Computed values

## amorphous mixed oxide of indium, gallium and zinc in the atomic proportions 2:1:3, interstitial H (charge 0; as H on metal; nearest metals Zn at 1.6 Å, Zn at 1.7 Å, Zn at 1.9 Å, Zn at 3.2 Å and Zn at 3.2 Å)
HSE06 hybrid DFT results
remark: not checked against measurements; a learned potential made the glass; the structure isn't a minimum in HSE06
energy relative to the mean of the two neighbouring charge states (positive if this form is never stable, counting only the hydride at -1): 2.48 eV